DFT results

crystal	symmetry	system	method	remark	surface energy σ [J/m²]
(010) ordered Mg₀.₈Zn₀.₂Se surface	Cmc2₁	-	r2SCAN	-	0.47
(130) Ti₄N surface	Cmmm	-	r2SCAN	-	2.11
Sr2Ta5O9	P4/mmm	(102) surface	r2SCAN	-	1.67
SmCuSb2	P4/nmm	(101) surface	r2SCAN	-	0.80
(321) Mn₅Sn₇ surface	I4mm	-	r2SCAN	-	0.76
(110) Tl₂CdGeTe₄ surface	I4̄2m	-	r2SCAN	may be polar	0.40
(010) PdGe₂ surface	Pnnm	-	r2SCAN+rVV10	-	1.16
(101̄7) ScInTe₂ surface	R3̄m	-	r2SCAN	-	0.26
(301) Mn₂CoB₂ surface	P4/mbm	-	r2SCAN	-	2.93
(201̄) ZnSiAsP surface	Cc	-	r2SCAN	-	0.87
marcasite LiO2	Pnnm	(101) surface	r2SCAN	-	0.26
TiW3P4	P-6m2	(20-21) surface	r2SCAN	-	2.12
(110) cubic zirconium tungstate surface	P2₁3	-	r2SCAN	-	0.66
(010) NaNb₂O₄ surface	Pbcm	-	r2SCAN	-	0.57
(001) La₂Au₃In₅ surface	Cmc2₁	-	r2SCAN	-	0.91
(110) Hf₃ZrN surface	Cm	-	r2SCAN	-	2.16
(0001) CsScW₂O₈ surface	P3̄m1	-	r2SCAN+rVV10	may be polar	0.83
(101) Mg₂Si₂AsP₃ surface	C2	-	r2SCAN	-	0.87
(001) SrZnB₂O₅ surface	C2	-	r2SCAN	-	0.67
(112) NaIn₂Ga surface	P4/mmm	-	r2SCAN+rVV10	-	0.55
(712̄) Ag₂ZnIn₂S₅ surface	Cm	-	r2SCAN	-	0.46
(401) PrPd₂Sn₄ surface	Cmcm	-	r2SCAN+rVV10	-	1.11
(201) Zr₂Nb₂C₃ surface	C2/m	-	r2SCAN+rVV10	-	2.63
(112̄0) ordered MgTe₀.₂₅Se₀.₇₅ surface	R3m	-	r2SCAN+rVV10	-	0.55
(210) ordered Mg₀.₂Cd₀.₈Se surface	I4̄	-	r2SCAN+rVV10	-	0.51
(210) Mn₂Co₅SiB₂ surface	P4/mbm	-	r2SCAN	-	2.55
(111) L12-ordered Fe₃Pt surface	-	-	r2SCAN	-	2.09
(001) Bi₅S₇ surface	C2/m	-	r2SCAN+rVV10	-	0.33
ZnInGaSe4	I-4	(100) surface	r2SCAN	-	0.47
MgZn4Se5	P3m1	(10-10) surface	r2SCAN+rVV10	-	0.51
(311) thiospinel manganese thiochromite surface	-	-	r2SCAN	may be polar	0.96
silver thiophosphate (Ag₃PS₄)	Pmn2₁	(120) facet	r2SCAN+rVV10	-	0.37